First-principles data

4H-SiC (P63mc), aluminum–magnesium defect pair (AlSi–MgSi), 4H polytype, charge 0, spin 3/2, on the hexagonal site of Si and the quasi-cubic site of Si, about Cs symmetry
functional: DD-PBE0 on HSE06 geometries
remark: such values missed their lab check; not corrected for spin contamination; values under 150 MHz may be the supercell's
spin-spin dipolar zero-field splitting parameter D: 149 MHz
magnitude of the transverse zero-field splitting from dipolar spin-spin coupling alone: 5 MHz